Calculated properties

When the adsorbed product of the step O-H* + BCl3 → O-BCl2* + HCl on α-cristobalite SiO2(101) with 4.9 single silanols per nm² (coverage 0.61 per nm²) is calculated with r2SCAN on r2SCAN+rVV10 geometries (remark: the product may have lower forms), the shift of the vacuum level by the adsorbate (relative to the adsorbate-free surface) is 0.10 eV.
We ran r2SCAN on r2SCAN+rVV10 geometries on reacted HI (split into I (on Al) and H (on O)) on bare α-Al2O3(0001) (coverage 0.73 per nm²) (remark: other products may be lower) and found that its shift of the vacuum level by the adsorbate (relative to the adsorbate-free surface) is 0.68 eV.
We ran r2SCAN on r2SCAN+rVV10 geometries on reacted HfBr4 (split into Br3ClHf (with Cl from the slab, with no bond to the surface) and Br (on Si)) on Si(100)-(2×1), with one Cl on each dimer atom (coverage 0.85 per nm²) (remark: other products may be lower) and found that its shift of the vacuum level by the adsorbate (relative to the adsorbate-free surface) is 0.04 eV.
When intact adsorbed InMe3 on beta-Si3N4 (0001) (clean surface) (surface coverage 0.67 nm⁻²) is calculated with r2SCAN on r2SCAN+rVV10 geometries (remark: the surface is metastable, as it has a lower form; partly dissociated, with a bond stretched by over 18%; at best metastable, as a reacted form is lower), the shift of the vacuum level by the adsorbate (relative to the adsorbate-free surface) is -0.73 eV.
We ran r2SCAN on r2SCAN+rVV10 geometries on intact adsorbed iPrOH on AlN(10-10) (clean surface) (surface coverage 1.08 nm⁻²) (remark: at best metastable, as a reacted form is lower) and found that its shift of the vacuum level by the adsorbate (relative to the adsorbate-free surface) is -1.20 eV.
We ran r2SCAN on r2SCAN+rVV10 geometries on intact adsorbed iPrOH on bare m-HfO2(-111) surface (surface coverage 0.76 nm⁻²) and found that its shift of the vacuum level by the adsorbate (relative to the adsorbate-free surface) is -0.54 eV.
We ran r2SCAN on r2SCAN+rVV10 geometries on intact adsorbed Si2H6 on bare amorphous InGaZnO4 (coverage 0.86 per nm²) (remark: one small patch, and a learned potential made the glass; at best metastable, as a reacted form is lower) and found that its shift of the vacuum level by the adsorbate (relative to the adsorbate-free surface) is -0.29 eV.
When the adsorbed product of the step S-H* + SiMe3(NMe2) → S-SiMe3* + HNMe2 on zinc-blende ZnS(110), with one H2S for each top Zn, a third of them split into SH and H (surface coverage 0.82 nm⁻²) is calculated with r2SCAN on r2SCAN+rVV10 geometries (remark: the surface is metastable, as it has a lower form; the product may have lower forms), the shift of the vacuum level by the adsorbate (relative to the adsorbate-free surface) is -0.40 eV.
When the adsorbed product of the step HfCl4 → HfCl3* + Cl* on p(2×2) asymmetric-dimer reconstruction of clean Ge(100) (surface coverage 0.78 nm⁻²) is calculated with r2SCAN on r2SCAN+rVV10 geometries (remark: the product may have lower forms), the shift of the vacuum level by the adsorbate (relative to the adsorbate-free surface) is 0.34 eV.
When the adsorbed product of the step Hf(NMe2)4 → Hf(NMe2)3* + NMe2* on bare wurtzite ZnO(10-10) surface (surface coverage 0.75 nm⁻²) is calculated with r2SCAN on r2SCAN+rVV10 geometries (remark: the product may have lower forms), the shift of the vacuum level by the adsorbate (relative to the adsorbate-free surface) is -0.79 eV.
We ran r2SCAN on r2SCAN+rVV10 geometries on intact adsorbed HCOOH on hydroxylated monoclinic ZrO2(-111), with 4.5 bridging OH per nm² (coverage 0.75 per nm²) (remark: at best metastable, as a reacted form is lower; a bond of the surface opens) and found that its shift of the vacuum level by the adsorbate (relative to the adsorbate-free surface) is 0.20 eV.